r2SCAN+rVV10 predicts that the band of the O-C stretch of CH3 bonded to O (mixed with the Hf-O stretch of O bonded to C and Hf; the highest in wavenumber of 3 such; one mode per cell) at the reacting site before the step O-Hf(OMe)3* → O-HfH(OMe)2* + H2C=O (earlier: Hf(OMe)4 monomer binds at O-H and loses OMe as MeOH) on SiO2(101) (α-cristobalite, 4.9 single silanols/nm²) (in-plane cell area of 1.6 nm²) (remark: such values missed their lab check in r2SCAN+rVV10) has a harmonic wavenumber of 1207 cm-1 and a harmonic wavenumber with D in place of H of 1204 cm-1.

HSE06 ΔSCF on r2SCAN+rVV10 geometries gives a surface O atom (bonded to 2 Hf, and to Hf of the adsorbate; 0.2 Å below the adsorbate-free surface's top heavy atom) beside the adsorbed product of the step O-H* + O-Hf(C5H5)(NMe2)2* → (O)2Hf(C5H5)(NMe2)* + HNMe2 (earlier: HfCp(NMe2)3 binds at O-H and loses NMe2 as HNMe2) on hydroxylated monoclinic HfO2(001) surface (7.6 bridging OH/nm²) (coverage 0.95 × 10¹⁴ cm⁻²) (remark: its lab check passed, but had no case like this; the product may have lower forms) a core-level O 1s binding energy (from the vacuum level of the adsorbate-free surface, calibrated to one measured line) of 535.81 eV and a core-level O 1s binding-energy shift (relative to the substrate's own line) of 0.50 eV.

HSE06-D3(BJ)//r2SCAN+rVV10 predicts that the etch step (*Ge)2GeBr2 + HCl(g) → (*Ge)GeBr2Cl + *GeH (HCl breaking the Ge-Ge back bond; once the site has reacted with 1 Br2) on Ge(100)-(2×1), with one Br on each dimer atom (1.28 nm² cell) (remark: r2SCAN+rVV10 missed its lab check on barriers; includes the strain of a crowded layer; one ligand starts as a bridge to another atom; other bonds change too) has an activation barrier (from the adsorbed state) of 1.30 eV, a transition-state energy (relative to the separated reactants) of 1.09 eV, a reverse barrier of 1.36 eV and an overall barrier (largest rise from any state to a later one) of 1.30 eV.

LAK on r2SCAN geometries predicts that an O atom (bonded to 1 In, 1 Ga and 2 Zn; 2.70 Å from the defect) at interstitial H (charge -1; as a hydroxyl; nearest metals Zn at 2.4 Å, Zn at 2.6 Å, Ga at 2.7 Å, In at 2.7 Å and In at 3.0 Å) in amorphous mixed oxide of indium, gallium and zinc in the atomic proportions 3:2:1 (remark: such values missed their lab check; a learned potential made the glass; metals trap two of the electrons, and in HSE06 such forms are almost never as stable as charge +1; includes a lasting rearrangement of the glass) has a quadrupole coupling C_Q of ¹⁷O of 2.00 MHz.

LAK on r2SCAN geometries gives ZnO (P63mc) with Pb on 6.25% of the Zn sites (2.6×10²¹ cm⁻³) (periodic array of neutral dopants, at the undoped r2SCAN lattice, no spin-orbit coupling) (remark: not checked against measurements) a calculated mean energy of the impurity band in the gap (above the valence band edge) of 0.52 eV, a calculated bottom of the impurity band in the gap (above the valence band edge) of 0.00 eV, a calculated top of the impurity band in the gap (above the valence band edge) of 0.70 eV, a filling of the impurity band in the gap of 100 %, a share on Pb of the impurity band in the gap of 22 % and a share on Pb's neighbors of the impurity band in the gap of 55 %.

RPBE//r2SCAN+rVV10 gives the reaction C2H5* → C2H5(g) (desorption of a radical) at a surface In atom on otherwise clean 2×2-reconstructed InP(111)A (next to an unterminated P atom, 1.80 nm² supercell) (remark: not checked against measurements) a desorption energy of 0.60 eV.

DD-PBE0 + transition-state theory with r2SCAN prefactors predicts that substitutional F at the O site in a-InGaZnO with In:Ga:Zn = 1:4:1 (averaged across sites) (remark: a learned potential made the glass; not checked against measurements; a lower hop is often missed; one hop doesn't show how mobile it is) has a log10 of the lowest-barrier hop's rate per second (charge +1, F moves to another place, at 100 °C) of -9.0, a log10 of the lowest-barrier hop's rate per second (charge +1, F moves to another place, at 250 °C) of -2.7 and a log10 of the lowest-barrier hop's rate per second (charge +1, F moves to another place, at 400 °C) of 0.7.

RPBE on rescaled rev-vdW-DF2 geometries gives Pd_Rh in Rh(100) (site depth 3.7 Å) (remark: the same calculation in rev-vdW-DF2 missed its lab check on pure metals) a substitution energy (Pd taken from solid Pd, Rh returned to solid Rh) of 0.28 eV.

PBEsol on r2SCAN geometries gives vacancy-assisted cobalt migration in cubic Mo3Si (trimolybdenum silicide) in Pm-3n, no. 223 (substitutional on the Mo site, paired with V_Mo) a magnetic moment of Co (at the transition state) of 0 μB.

r2SCAN-D4//ωB97X-D3(BJ) predicts that the entrance-channel complex of the gas-phase Al(CH3)2Cl + CH3CH2OH → Al(CH3CH2O)(CH3)2 + HCl protolysis (spin multiplicity 1) (remark: not checked against measurements) has an enthalpy at 298 K relative to the separated reactants of -100.8 kJ/mol.

LDA on r2SCAN+rVV10 geometries gives a shorted parallel-plate capacitor made of (0001)-oriented WZ Ga0.67Sc0.33N and (111)-oriented, carbon-terminated TiC electrodes (8-cation-layer film, minority cations ordered in zigzag chains, rocksalt TiC electrodes strained to the film lattice, monodomain) (remark: the same calculation in HSE06 missed its lab check; the electrode is strained by up to 6.3%; an electrode reconstructed; an interface reacted) an electron barrier (interface that the polarization points away from) of 1.30 eV, an electron barrier (interface that the polarization points toward) of 1.41 eV, a hole barrier (interface that the polarization points away from) of 1.80 eV and a hole barrier (interface that the polarization points toward) of 1.69 eV.

LDA predicts that calcium-doped HfO2 in the polar Pca2_1 phase, Ca on 6.25% of cation sites with compensating V_O on 3.12% of O sites ((111) thin film, in-plane biaxial strain -2%, one Hf30Ca2O62 quasirandom supercell, homogeneous ferroelectric switching along the Pbcm path in which O²⁻ penetrates the cation planes) (remark: the same calculation in r2SCAN+rVV10 missed its lab check; real films switch at far lower fields) has an intrinsic coercive field from the path's steepest slope (forward) of 17.8 MV/cm and an intrinsic coercive field from the path's steepest slope (backward) of 20.0 MV/cm.

r2SCAN+rVV10 gives the reaction La-O + CH3OH → La-OCH3 + H-O of one molecule with one La-O bond in LaAlO3 in non-crystalline form (attack at the La of one LaO7 unit, on a typical 2.64 Å bond whose leaving O is linked to 2 Al and 1 La at 92° and 113° to it) (remark: a learned potential made the glass; other bonds change too) a zero-point correction to the energy of the molecule beside the bond before it reacts (relative to the free gas and the empty glass) of 0.15 eV.

r2SCAN on r2SCAN+rVV10 geometries gives one Ar atom in amorphous Ga2O3 (at one cell's lowest site, centred 2.62 Å from the nearest atom of the undisturbed glass, closest contact Ar to O 2.85 Å) (remark: not checked against measurements; a learned potential made the glass) a solution energy (from the free gas, negative if bound) of 0.52 eV.

r2SCAN predicts that an In atom (bonded to 6 O; 3.97 Å from the defect) at an O vacancy (charge +2; the missing O was bonded to 2 In and 1 Zn; nearest metals Zn at 2.4 Å, Zn at 2.6 Å, In at 2.7 Å, In at 3.0 Å and In at 3.1 Å) in amorphous In-Ga-Zn oxide (In:Ga:Zn = 2:1:3) (remark: not checked against measurements; a learned potential made the glass; without the cell's charged background, about 0.2 eV higher per unit of positive charge; with the core hole its sign may differ) has an initial-state In 1s binding-energy shift (relative to its element's mean in the defect-free film) of 0.05 eV and an initial-state In 1s binding-energy shift (relative to the same atom without the defect) of -0.15 eV.

r2SCAN+rVV10//rev-vdW-DF2 predicts that SiH(CH3)3 on Br-precovered Mo(110) (5.3 Br/nm²) (in-plane cell area 1.12 nm²) (remark: the same calculation in rev-vdW-DF2 missed its lab check on clean surfaces; the layer rearranges into a higher form than its reference, and a lower one may exist; an adsorbed state may be short-lived; it may split as it lands; it binds differently on the clean surface) has a change in adsorption energy from the clean surface (positive if weaker) of 0.03 eV.

HSE06 ΔSCF on r2SCAN+rVV10 geometries gives a surface O atom (bonded to H and 3 La, and to Al of the adsorbate; 0.1 Å above the adsorbate-free surface's top heavy atom) beside the adsorbed product of the step O-H* + O-AlMeCl* → (O)2AlCl* + CH4 (earlier: AlMe2Cl monomer binds at O-H and loses Me as CH4) on hydroxylated hexagonal La2O3(0001), with 10.0 OH per nm² (coverage 0.83 per nm²) (remark: its lab check passed, but had no case like this; one of several forms of this termination; the surface is metastable, as it has a lower form; the substrate's O line converged slowly; the product may have lower forms; a little less sure, as it converged slowly) a core-level O 1s binding-energy shift (relative to the substrate's own line) of 3.44 eV.

HSE06 on r2SCAN geometries gives AlP (F-43m) with Si on 1.56% of the Al sites (3.8×10²⁰ cm⁻³) (periodic array of neutral dopants, at the undoped r2SCAN lattice, no spin-orbit coupling) (remark: this method missed its lab check) a Fermi level above the valence band edge of 2.478 eV, an optical effective mass of the electrons of 0.381 m_e and a unscreened plasma energy of 1.17 eV.

HSE06 gives a tantalum atom occupying a zirconium lattice site next to a magnesium atom occupying a zirconium lattice site (Ta_Zr–Mg_Zr) in monoclinic zirconia (charge -2, spin 1/2, about C1 symmetry, nucleus: Zr with 7 O at 2.06 to 2.28 Å, 3.45 Å from the atom with the most spin) a net spin on the atom (in its Voronoi cell) of 0.012 electrons, a net s spin on the atom (in its PAW sphere) of 0.003 electrons and a net d spin on the atom (in its PAW sphere) of 0.009 electrons.

PBEsol ΔSCF on r2SCAN geometries predicts that an oxygen interstitial next to a zirconium atom occupying an indium lattice site (O_i–Zr_In) in bixbyite indium oxide in Ia-3, no. 206 (charge -1, on the In site with 6 O at 2.13 to 2.23 Å, atom: In with 7 O at 2.14 to 2.58 Å, 2.1 Å from the defect) (remark: such values missed their lab check, which had only other elements) has a core-level In 3d binding-energy shift (relative to the same site in the perfect crystal) of -0.53 eV and a core-level In 3d binding-energy shift (relative to the mean over In's sites in the perfect crystal) of -0.52 eV.

r2SCAN predicts that Ca on Al's site in luzonite Ga3AlAs4 in P-43m (an ordered alloy) has a Bader charge of the Ca atom (defect charge -1) of 1.40 e.

PW6B95-D3(BJ)//ωB97X-D3(BJ) gives the entrance-channel complex of the gas-phase ReCl5 + H2O2 → Re(OOH)Cl4 + HCl protolysis (spin triplet) (remark: not checked against measurements; strong spin-orbit coupling is left out) an enthalpy at 298 K relative to the separated reactants of -49.8 kJ/mol.

HSE06 on r2SCAN geometries predicts that N-site C at an a-type TED in hexagonal AlN (aluminum nitride) in P6_3mc, no. 186 (Burgers vector 1/3⟨11-20⟩, line along [0001], glide plane (1-100), core structure: 4 ring, one defect per 10.0 Å of line) (remark: not checked against measurements) has a most stable charge state (at the core, Fermi level at mid-gap) of -1 e, a most stable charge state (in the bulk, Fermi level at mid-gap) of -1 e, a transition level above the bulk valence band (+2/+1, at the core) of 1.42 eV, a transition level above the bulk valence band (+1/-1, at the core) of 1.84 eV, a transition level above the bulk valence band (+1/0, in the bulk) of 0.68 eV and a transition level above the bulk valence band (0/-1, in the bulk) of 1.67 eV.

B3LYP-D4/C-PCM gives the second transition state in the aqueous cleavage of the Ge-Ge bond of GeH2-Ge on an edge of a ten-atom cage cut from germanium and capped with H, as on a (100) face (a cluster model of germanium) by HF2⁻ (3 further explicit waters, etchant at 1 mol/L, direct path with no adduct; at this point: H transfer) a Ge-Ge distance (bond to the leaving group) of 3.723 Å and a magnitude of the imaginary frequency of 1156 cm-1.